{"compound": "ZnSi2As2Te2", "space_group": "P-421m", "system": "wavelength: 193", "method": "HSE06 with independent particles", "HSE06 absorption coefficient at 193 nm [per μm]": 171.02, "ion-clamped IPA dielectric constant computed on HSE06 bands": 10.00}
{"compound": "Mo1 O3", "space_group": "#26", "system": "wavelength: 193", "method": "HSE06 with independent particles", "HSE06 absorption coefficient at 193 nm [per μm]": 119.29, "ion-clamped IPA dielectric constant computed on HSE06 bands": 5.13, "Abbe number from the HSE06 band structure": 16.2, "experimental value": "Mo1 O3 (Pnma): electronic permittivity 5.31"}